Computed values

Formula, Symmetry, System, Method, Average volume per atom [Å³ per atom]
Sc2GaIn3N6, Cm, -, optB88-vdW, 12.2
TiNbN2, Imma, -, MACE-MPA-0 (machine-learned potential), 10.2
monoclinic Hf₃ScTi₄Si₈, "Pm, no. 6", +2.4% biaxial strain in the (001) plane, PET-OMat-S (machine-learned potential), 16.8
rhombohedral SnSi₃, "R3m, no. 160", -, DFT-PBE, 24.1